When Si: silicon with 1 As and 2 C added, and 2 Si removed, structure 5c11dc is calculated with r2SCAN meta-GGA, the energy referenced to the starting point is -0.37 eV.